Relaxed structures from a DFT study of the aqueous oxidation of the Ge-Si bond of GeH(SiH3)(OH)-SiH3 (a cluster model of SiGe) by H2SO5; 3 further explicit waters, its parts already together

They can include metastable forms and fragments. Learned potentials proposed many of the starting structures.

The reactants' complex (1 Ge, 16 H, 9 O, 1 S and 2 Si atoms, singlet), relaxed in B3LYP-D4 in a continuum of water:
29
pbc="F F F"
O -1.233 -0.037 -0.954
Ge -0.082 -0.263 -2.487
Si 0.328 1.996 -3.197
Si 1.71 -1.717 -1.816
O 1.431 -0.591 1.33
O 1.665 0.697 1.928
S 1.098 1.897 0.936
O 1.458 3.053 1.719
O -0.354 1.666 0.843
O 1.758 1.733 -0.339
O -1.851 -2.159 0.279
O -0.721 -1.434 2.633
O -1.945 0.926 3.024
H -1.493 -0.92 -0.464
H -1.092 -1.006 -3.383
H -0.278 2.163 -4.543
H 1.785 2.243 -3.282
H -0.32 2.925 -2.244
H 2.885 -0.957 -1.339
H 1.216 -2.65 -0.775
H 2.081 -2.488 -3.031
H 0.64 -0.923 1.854
H -1.465 -2.018 1.181
H -0.909 0.61 -0.259
H -1.361 -2.908 -0.096
H -1.206 -0.614 2.922
H -0.607 -1.987 3.421
H -1.72 1.417 3.829
H -1.418 1.346 2.311

The products' complex (1 Ge, 16 H, 9 O, 1 S and 2 Si atoms, singlet), relaxed in B3LYP-D4 in a continuum of water:
29
pbc="F F F"
O 1.542 -0.729 -0.185
Ge 1.709 1.063 -0.384
Si 1.158 1.838 -2.581
Si 0.575 2.55 2.19
O 0.42 1.721 0.757
O -1.571 -1.421 2.107
S -0.547 -2.483 2.076
O 0.861 -1.757 2.093
O -0.552 -3.285 3.282
O -0.612 -3.261 0.836
O -2.242 -0.419 -1.856
O -1.884 0.527 0.452
O -0.215 -2.174 -1.654
H 0.97 -1.175 -0.859
H 3.044 1.409 0.289
H 1.912 1.037 -3.573
H -0.302 1.683 -2.776
H 1.546 3.267 -2.654
H 1.655 1.95 3.01
H -0.724 2.446 2.892
H 0.897 3.974 1.927
H -1.01 1.031 0.498
H -2.066 0.235 -2.551
H 1.102 -1.328 1.197
H -1.514 -1.09 -1.925
H -2.028 0.17 -0.52
H -1.771 -0.273 1.07
H 0.064 -2.819 -2.322
H -0.416 -2.688 -0.836

An intermediate (1 Ge, 16 H, 9 O, 1 S and 2 Si atoms, singlet), relaxed in B3LYP-D4 in a continuum of water:
29
pbc="F F F"
O 0.871 0.03 1.489
Ge -0.713 1.112 1.913
Si -1.769 -0.363 3.487
Si -1.881 1.819 -0.065
O -1.129 0.237 -1.105
O -1.702 -0.993 -0.577
S -0.753 -2.302 -0.795
O -1.588 -3.325 -0.207
O 0.489 -2.029 -0.066
O -0.522 -2.437 -2.227
O 1.915 -1.497 -3.154
O 1.237 0.662 -2
O 2.708 1.318 0.095
H 1.597 0.549 1.029
H 0.055 2.244 2.628
H -2.015 -1.667 2.821
H -3.064 0.234 3.898
H -0.914 -0.571 4.683
H -3.211 1.205 -0.313
H -2.378 3.062 0.695
H -1.132 2.529 -1.14
H 0.327 0.404 -1.597
H 1.938 -1.432 -4.122
H 0.699 -0.777 0.914
H 1.083 -1.979 -2.939
H 1.6 -0.171 -2.498
H 1.854 0.901 -1.244
H 2.79 2.275 0.245
H 3.61 0.961 0.152
